[r²SCAN+rVV10] noncrystalline SiO2 surface with 4.1 OH per 100 Å², etch step (*O)SiF3 + HCl(g) + NH3(g) → *OH + NH3(g) + SiClF3(g) (HCl breaking the last Si-O back bond, with NH3 as the proton's relay; once the site has reacted with 2 HF), scission of the 1.60 Å bond at the Si with starting bonds Si-F 1.56, 1.57, 1.57 Å and Si-O 1.60 Å, in-plane cell area 1.45 nm² (remark: one patch of a glass that a learned potential made; one site of one small amorphous model; the surface is metastable, as it has a lower form): highest occupied level of the slab relative to the vacuum level before reaction = -8.19 eV, lowest unoccupied level of the slab relative to the vacuum level before reaction = -1.76 eV, vacuum-aligned highest occupied level of the product slab, free of gaseous products = -7.97 eV, lowest unoccupied orbital energy ε_LUMO of the slab relative to E_vac (post-step, any volatile product removed) = -1.53 eV
[HSE06//r²SCAN+rVV10] Si(111), with one H on each top Si atom, after replacing 5.2 H per nm² by I, 1.15 nm² cell (remark: r2SCAN+rVV10 missed its lab check on level shifts): energy of the slab's highest occupied electronic state, with the vacuum level at zero = -5.42 eV, E_LUMO − E_vac of the slab = -3.91 eV